formula  symmetry  system  theory  result
Hf3ZrO8  Pm  neutral Zr vacancy, 48-atom cell, from the pure elements  DFT (PBEsol)  formation energy 15.13 eV
In2Ni9Sc  R-3m  Nb substitutional on Sc (Nb_Sc), 1 in 4  DFT (PBEsol)  density of states within about 0.4 eV of the Fermi level 1.125 states/eV per atom; spin polarisation near the Fermi level -15.99 %; net spin moment of the cell 7.456 μB; largest spin moment on one atom 0.265 μB
Pd5PtAl2  I4/mmm  -  MACE-MPA-0 (machine-learned potential)  bulk modulus 159 GPa
Ca4Mg  I4/m  (101) face, 11.1 Å film  HSE06 hybrid DFT  work function 2.73 eV